CdCN2 (R-3m), +1.5% uniaxial strain along [1-100] by PET-OMat-S (machine-learned potential) → E_strained − E_unstrained 0.723 meV per atom, uniaxial stress (+ tensile, − compressive) 1.109 GPa
Hf3InB (Pm-3m) by r2SCAN (remark: doubtful: two programs disagree under PBEsol) → electron-phonon resistivity at 300 K 42.8 uOhm cm
tetragonal HfRuTiZn (I4/mmm, no. 139) by HISS → theoretical band gap E_g 0.00 eV
trigonal CaLa2Te3 (P-3m1, no. 164), shear strain of +5.4% between the [0001] and [1-100] directions by PET-OMat-S (machine-learned potential) → E_strained − E_unstrained 12.19 meV per atom, shearing stress 2.180 GPa
tetragonal Sc2Zn2Zr (I4/mmm, no. 139) by HSE06 → K_0 75 GPa
monoclinic Br2HgI2Ti2 (C2/m, no. 12) by r2SCAN → theoretical band gap E_g 0.26 eV
triclinic Au4SSe3Sn2Te2 (P1, no. 1) by HSE06 → theoretical E_g^dir 1.144 eV
Y2Au2Ga (Cmmm) by r2SCAN → minimum optical phonon frequency ω_min at the Γ point (imaginary modes negative) 61.47 cm-1
rhombohedral barium hexafluorogermanate (R-3m, no. 166) by PBEsol+D3 → theoretical E_g^dir 5.788 eV
monoclinic ClSbTe (C2/m, no. 12) by LDA → volume 29.1 Å3/atom
monoclinic I6MgPb2 (C2/m, no. 12) by r²SCAN+D3(BJ) → electron band mass 0.42 mₑ
cubic AlCu6Mg (Fm-3m, no. 225) by EAM (force field) → volume 14.0 Å3/atom